Zr6AlGaP (zirconium aluminum gallium phosphide) (P-6); PET-OMat-S (machine-learned potential); shear modulus (Hill average): 55.11 GPa; Young's modulus (Hill average): 142.1 GPa; highest zone-centre vibration of the computed cell: 364.5 cm⁻¹; energy of mixing from Zr6Al2P and Zr6Ga2P in the P-62m structure: 0.291 meV/atom; Poisson's ratio (Hill average): 0.289; longitudinal speed of sound in a polycrystal: 5.489 km/s
Rh6Al2B (Fm-3m); MACE-MPA-0 (machine-learned potential); shear modulus (Hill average): 77.76 GPa; Young's modulus (Hill average): 208.0 GPa; elastic constant C11: 294.5 GPa; elastic constant C12: 172.6 GPa; elastic constant C44: 91.50 GPa; Poisson's ratio (Hill average): 0.337
Ti-Ni compound Ti6Ni7 (R-3m); MEAM (force field); shear modulus (Hill average): 62.95 GPa; Young's modulus (Hill average): 164.8 GPa; elastic constant C11: 247.0 GPa; elastic constant C12: 104.8 GPa; elastic constant C13: 89.77 GPa; elastic constant C33: 231.0 GPa
Zr4MoC4 (zirconium molybdenum carbide) (I4/m); MACE-MPA-0 (machine-learned potential); shear modulus (Hill average): 135.7 GPa; Young's modulus (Hill average): 339.1 GPa; elastic constant C11: 399.7 GPa; elastic constant C12: 141.1 GPa; elastic constant C13: 122.9 GPa; elastic constant C33: 455.4 GPa
ZrPt2Si2 (zirconium platinum silicide) (P4/nmm); PET-OMat-S (machine-learned potential); shear modulus (Hill average): 45.96 GPa; Young's modulus (Hill average): 126.9 GPa; elastic constant C11: 215.2 GPa; elastic constant C12: 142.4 GPa; elastic constant C13: 162.9 GPa; elastic constant C33: 240.1 GPa
MgCd3AsSe2I (P1); PET-OMat-S (machine-learned potential); shear modulus (Hill average): 12.98 GPa; Young's modulus (Hill average): 34.72 GPa; highest zone-centre vibration of the computed cell: 280.4 cm⁻¹; energy of mixing from Cd4AsSe2I and Mg4AsSe2I in the I-4 structure: -5.421 meV/atom; Poisson's ratio (Hill average): 0.337; longitudinal speed of sound in a polycrystal: 3.341 km/s
Mg4 S1 Te3 (Cm); HSE06; shear modulus (Hill average): 14.47 GPa; Young's modulus (Hill average): 38.80 GPa; energy of mixing from MgTe and MgS in the P63mc structure: 41.10 meV/atom; Poisson's ratio (Hill average): 0.341; longitudinal speed of sound in a polycrystal: 4.149 km/s; transverse speed of sound in a polycrystal: 2.038 km/s
HfZr3NbN5 (hafnium zirconium niobium nitride) (I4mm); PET-OMAD-S (machine-learned potential); shear modulus (Hill average): 141.0 GPa; Young's modulus (Hill average): 357.7 GPa; elastic constant C11: 429.6 GPa; elastic constant C12: 225.9 GPa; elastic constant C13: 119.3 GPa; elastic constant C33: 528.2 GPa
As1 Sb1 Sc2 (R-3m); PET-OMat-S (machine-learned potential); shear modulus (Hill average): 38.58 GPa; Young's modulus (Hill average): 98.48 GPa; elastic constant C11: 118.6 GPa; elastic constant C12: 41.62 GPa; elastic constant C13: 57.68 GPa; elastic constant C33: 110.1 GPa
Co-Cu compound CoCu2 (Fm-3m); MACE-MPA-0 (machine-learned potential); shear modulus (Hill average): 4.10 GPa; Young's modulus (Hill average): 12.11 GPa; elastic constant C11: 94.54 GPa; elastic constant C12: 84.82 GPa; elastic constant C44: 3.66 GPa; Poisson's ratio (Hill average): 0.477
Co-Ag-Cu compound CoAg3Cu2 (P3m1); PET-OMat-S (machine-learned potential); shear modulus (Hill average): 33.92 GPa; Young's modulus (Hill average): 92.54 GPa; elastic constant C11: 176.2 GPa; elastic constant C12: 95.63 GPa; elastic constant C13: 75.73 GPa; elastic constant C33: 174.8 GPa
Hf-Ti-Pd compound HfTiPd (Pnma); SevenNet-0 (machine-learned potential); shear modulus (Hill average): 8.93 GPa; Young's modulus (Hill average): 26.22 GPa; highest zone-centre vibration of the computed cell: 213.7 cm⁻¹; Poisson's ratio (Hill average): 0.468; longitudinal speed of sound in a polycrystal: 3.870 km/s; transverse speed of sound in a polycrystal: 0.949 km/s